{"formula": "Ta8C3N5", "sg": "Pmm2", "case": "Pmm2 ordering, 46% unlike pairs", "xc": "MACE-MPA-0 (machine-learned potential)", "E_rel (reference: Pmmm ordering, 58% unlike pairs) [meV atom⁻¹]": -20.26}